Simulation summary

| Crystal | Space group | Method | Remark | Lowest zone-center optical phonon frequency (negative if imaginary) [cm-1] |
|---|---|---|---|---|
| Ni$_{2}$BaSi | Pmmn, orthorhombic | PBEsol | - | 52.43 |
| SnKH | Ama2, orthorhombic | PET-OMat-S+D3(BJ) (machine-learned potential) | - | 53.43 |
| Ni$_{8}$P | I4/mmm, tetragonal | r²SCAN | doubtful | 149.9 |
| CuGeNO | Pmc2$_{1}$, orthorhombic | PBEsol | - | 87.69 |
| Zn$_{2}$AgBa | R$\bar{3}$m, rhombohedral | MACE-MPA-0 (machine-learned potential) | - | 33.82 |
| Sn$_{3}$PdPt$_{2}$La$_{2}$Ca | Amm2, orthorhombic | PET-OMat-S (machine-learned potential) | - | 69.82 |
| Cu$_{4}$Pd$_{4}$Pt | I4/mmm, tetragonal | PBEsol | - | 93.22 |
| Ni$_{2}$Fe | I4/mmm, tetragonal | PET-OMat-S (machine-learned potential) | - | 174.5 |